Relaxed structures from a DFT study of the gas-phase protolysis MoCp2Cl2 + N2H4 → Mo(NH2NH)Cp2Cl + HCl

They can include metastable forms and fragments. Learned potentials proposed many of the starting structures.

A free molecule (10 C, 1 Cl, 13 H, 1 Mo and 2 N atoms, singlet), relaxed in ωB97X-D3(BJ):
27
pbc="F F F"
Mo 0.037 -0.015 -0.372
C -2.038 0.5 -1.108
H -2.11 1.419 -1.683
C -2.145 0.388 0.307
H -2.303 1.199 1.013
C -1.882 -0.958 0.637
H -1.841 -1.364 1.648
C -1.678 -1.694 -0.573
H -1.421 -2.75 -0.644
C -1.763 -0.8 -1.65
H -1.599 -1.03 -2.7
C 0.89 -1.747 0.782
H 0.259 -2.559 1.135
C 1.578 -1.711 -0.466
H 1.56 -2.464 -1.251
C 2.362 -0.52 -0.463
H 2.963 -0.16 -1.294
C 2.146 0.164 0.745
H 2.567 1.135 0.997
C 1.198 -0.553 1.521
H 0.837 -0.28 2.51
Cl 0.71 0.817 -2.572
N 0.185 1.944 -0.023
H 0.7 2.513 -0.685
N 0.127 2.477 1.283
H -0.395 3.349 1.271
H 1.058 2.7 1.634

A free molecule (10 C, 1 Cl, 13 H, 1 Mo and 2 N atoms, triplet), relaxed in ωB97X-D3(BJ):
27
pbc="F F F"
Mo 0.181 -0.485 -0.653
C -0.404 -0.283 1.509
H 0.262 -1.003 2.005
C -1.852 -0.497 1.651
H -2.333 -1.473 1.567
C -2.469 0.709 1.853
H -3.544 0.873 1.96
C -1.451 1.746 1.908
H -1.641 2.811 2.065
C -0.221 1.162 1.754
H 0.74 1.679 1.797
C 2.228 0.68 -0.77
H 2.271 1.764 -0.674
C 2.071 -0.051 -1.981
H 1.931 0.385 -2.969
C 2.049 -1.435 -1.673
H 1.901 -2.25 -2.38
C 2.197 -1.572 -0.261
H 2.198 -2.51 0.293
C 2.312 -0.266 0.288
H 2.426 -0.03 1.345
Cl -1.142 -2.418 -1.031
N -0.785 0.496 -2.165
H -1.238 -0.141 -2.818
N -1.581 0.585 -1.022
H -1.694 1.512 -0.627
H -2.416 0.012 -0.97

An intermediate (10 C, 2 Cl, 14 H, 1 Mo and 2 N atoms, singlet), relaxed in ωB97X-D3(BJ):
29
pbc="F F F"
Mo -0.174 -0.287 0.271
C -1.464 -1.35 -1.204
H -1.029 -2.142 -1.812
C -2.1 -1.561 0.067
H -2.183 -2.51 0.59
C -2.517 -0.306 0.534
H -3.003 -0.119 1.491
C -2.164 0.683 -0.445
H -2.319 1.758 -0.367
C -1.545 0.043 -1.535
H -1.13 0.569 -2.398
C 0.235 0.151 2.426
H -0.083 -0.517 3.224
C 1.507 0.144 1.768
H 2.296 -0.588 1.92
C 1.556 1.224 0.851
H 2.367 1.435 0.157
C 0.317 1.892 0.872
H 0.056 2.713 0.205
C -0.49 1.252 1.87
H -1.484 1.574 2.175
Cl 0.727 -2.541 0.627
Cl 0.75 2.384 -2.441
N 1.29 -0.359 -1.372
H 0.918 -0.979 -2.088
H 1.273 0.616 -1.783
N 2.638 -0.729 -1.059
H 2.594 -1.642 -0.616
H 3.16 -0.807 -1.927
